DFT results

rev-vdW-DF2//r2SCAN+rVV10 gives the ligand transfer F* + AlCl(CH3)2 → Cl* + AlF(CH3)2, which hands Cl to a top Al atom (originally bonded to 5 F; already with 1 Cl in place of as many F) on (01-12) surface of α-AlF3 at its pentacoordinate site (surface unit cell of 1.92 nm²) (remark: r2SCAN+rVV10 missed its lab check on barriers; a lower path may exist; other bonds change too; the products lie above the transition state; the saddle covers only part of the step; the saddle may be that of another motion) an activation barrier (from the start of the path) of 0.14 eV and a transition-state energy (relative to the separated reactants) of -0.99 eV. DD-RSH-CAM gives Ba incorporated on the Al sublattice in zinc blende AlP a distance from the Ba atom to its nearest neighbour, P (charge -1) of 2.83 Å and a displacement of the Ba atom from the lattice site (charge -1) of 0.67 Å. HSE06 on r2SCAN geometries predicts that an O atom (bonded to 3 In and 1 Zn at 1.96 to 2.42 Å) in amorphous In-Zn-O with In:Zn = 2:1 (undefected host, quenched structure no. 8) (remark: such values missed their lab check; a learned potential made the glass; the sign means little, as η is near 1) has a quadrupole coupling C_Q of ¹⁷O of -2.69 MHz. RPBE//rev-vdW-DF2 predicts that the reaction HCOOH* → HCO* + OH* on Ru(0001) precovered with 1.3 cod per nm² (1.59 nm² cell, cod: 1,5-cyclooctadiene) has an activation barrier from the adsorbed reactant of 0.47 eV and a reverse activation barrier from the separately adsorbed products of 0.55 eV. LAK on r2SCAN geometries gives 3C-SiC (F-43m) with V on 6.25% of the Si sites (3.0×10²¹ cm⁻³) (periodic array of neutral dopants, at the undoped r2SCAN lattice, site symmetry -42m, no spin-orbit coupling) (remark: not checked against measurements; another form is close in energy, and other methods may prefer it) a dopant scattering potential for electrons (rms matrix element times cell volume, between states 1.44 Å⁻¹ apart and 0.00 eV from the band edge) of 3 eV Å³. r2SCAN predicts that an O atom (neighbours Ga at 1.79 Å (which has 4 O), In at 2.01 Å (5 O), Zn at 2.03 Å (5 O); 2.15 Å from the defect) at an O vacancy holding one H (charge +1; as H on metal; the missing O was bonded to 2 In and 2 Ga; nearest metals In at 2.1 Å, Ga at 2.2 Å, Ga at 2.4 Å, In at 2.5 Å and Zn at 2.9 Å) in amorphous In-Ga-Zn-O (In:Ga:Zn = 2:3:1) (remark: such values missed their lab check; a learned potential made the glass) has a quadrupole coupling C_Q of ¹⁷O of -4.43 MHz and a field-gradient asymmetry η of 0.79. r2SCAN gives Cu incorporated on the Ga sublattice next to B incorporated on the Ga sublattice in gallium arsenide GaAs (charge -1, Cs symmetry, atom: the defect's B, with 4 As as neighbours) (remark: a nearby empty level may soften the modes too much) a single-atom (Einstein) wavenumber (stiffest axis, with all other atoms held) of 501 cm-1, a single-atom (Einstein) wavenumber (middle axis, with all other atoms held) of 466 cm-1 and a single-atom (Einstein) wavenumber (softest axis, with all other atoms held) of 460 cm-1. optB86b-vdW on r2SCAN geometries predicts that Mn interstitial migration in zirconium silicide ZrSi2 in Cmcm (c < a < b setting) (remark: not checked against measurements) has a migration barrier (within the (010) plane) of 3.95 eV, a upper bound on the migration barrier (in all three dimensions) of 5.29 eV and a solution energy at the highest saddle (against bulk Mn) of 3.43 eV. optB88-vdW//rev-vdW-DF2 gives TaCl5/Al-terminated Al3Ta(110) with an I precoverage of 4.3 nm⁻² (1.4 nm² surface supercell) (remark: the same calculation in rev-vdW-DF2 missed its lab check on clean surfaces; it binds differently on the clean surface) a change in adsorption energy from the clean surface (positive if weaker) of 1.42 eV. r2SCAN+rVV10 predicts that Cd-for-Zn substitution at the (21-30) 180° domain wall of wurtzite-structure ZnO (IDB*-type boundary kinked every 2½ cells, advancing by displacement of its kinks, defect in the 0 charge state, 89 Å² of wall per defect) (remark: not checked against measurements) has a binding energy to the wall (positive if they attract) of 0.040 eV and a size of its energy difference between the two domains of 0.000 eV. r2SCAN gives a Zn atom (bonded to 4 O; 2.69 Å from the defect) at interstitial H (charge -1; as a hydroxyl; nearest metals Ga at 2.3 Å, Zn at 2.6 Å, Zn at 2.7 Å, Ga at 2.7 Å and Ga at 3.4 Å) in amorphous Ga-Zn-O with Ga:Zn = 1:5 (remark: not checked against measurements; a learned potential made the glass; metals trap two of the electrons, and in HSE06 such forms are almost never as stable as charge +1; without the cell's charged background, about 0.2 eV higher per unit of positive charge; with the core hole its sign may differ) an initial-state Zn 1s binding-energy shift (relative to its element's mean in the defect-free film) of -0.29 eV and an initial-state Zn 1s binding-energy shift (relative to the same atom without the defect) of 0.08 eV. transition-state theory on HSE06-D3(BJ)//r2SCAN+rVV10 with a ωB97M-V cluster correction gives the etch step (*N)3Si(NH2) + HCl(g) → (*N)3SiCl + NH3(g) (HCl replacing NH2) on β-phase Si3N4 (10-10) surface functionalized with NH2 at 4.5 groups/nm² and NH at 4.5 groups/nm² (1.32 nm² supercell) (remark: r2SCAN+rVV10 missed its lab check on barriers; a higher saddle may lie on the way; a lower path may exist; a proton is already shared or passed in the adsorbed state; the saddle covers only a later part of the step) a log10 of the rate constant of crossing the barrier in s⁻¹ (from the adsorbed state, 25 °C) of -11.5, a log10 of the rate constant of crossing the barrier in s⁻¹ (from the adsorbed state, 250 °C) of -1.1 and a log10 of the rate constant of crossing the barrier in s⁻¹ (from the adsorbed state, 600 °C) of 4.3. ωB97X-D3(BJ) gives the reactant complex of the gas-phase reaction HfCl4 + Si(OH)3(Si(OH)3) → Hf(Si(OH)3)Cl3 + SiCl(OH)3 (singlet; second reactant: a molecular model of an oxygen vacancy, which is an Si-Si bond; surface modeled: silica) an entropy at 298 K and 1 bar relative to the separated reactants of -192.6 J/(mol K), a Hf-O distance (shorter additional bond between the two reactants) of 2.29 Å, a Hf-O Mayer bond order (shorter additional bond between the two reactants) of 0.36, a Hf-O distance (longer additional bond between the two reactants) of 2.30 Å, a Hf-O Mayer bond order (longer additional bond between the two reactants) of 0.36 and a total Hirshfeld charge on the first reactant's atoms of -0.31 e. DD-RSH-CAM predicts that Ce incorporated on the Sr sublattice in Aurivillius-phase Ta2Bi2SrO9 in Cmc21 has a distance from the Ce atom to its nearest neighbour, O (charge +2) of 2.21 Å, a displacement of the Ce atom from the lattice site (charge +2) of 0.13 Å, a distance from the Ce atom to its nearest neighbour, O (charge +1) of 2.40 Å and a displacement of the Ce atom from the lattice site (charge +1) of 0.03 Å. r2SCAN+rVV10//rev-vdW-DF2 predicts that the reaction 2 Mo(C6H6)2(g) + 1/2 (CH3)2NNH2(g) → Mo2N(s) + 4 C6H6(g) + CH4(g) (remark: this method missed its lab check, putting depositions too far uphill) has an electronic reaction energy of -4.90 eV, a reaction free energy with each gas at 1 bar (200 °C) of -6.85 eV, a reaction free energy with each gas at 1 bar (300 °C) of -7.24 eV and a reaction free energy with each gas at 1 bar (400 °C) of -7.62 eV. r2SCAN gives the vanadium silicide VSi2 in P6222 (C40 structure, (0001)[-12-10] shear, all other stress components relaxed) a distance between the Si-Si neighbours that the load stretches most (at 0% shear strain) of 2.464 Å, a distance between the Si-Si neighbours that the load stretches most (at 1.4% shear strain) of 2.471 Å, a distance between the Si-Si neighbours that the load stretches most (at 3.5% shear strain) of 2.484 Å, a distance between the Si-Si neighbours that the load stretches most (at 7% shear strain) of 2.508 Å, a distance between the Si-Si neighbours that the load stretches most (at 10.5% shear strain) of 2.538 Å and a distance between the Si-Si neighbours that the load stretches most (at 14% shear strain) of 2.573 Å.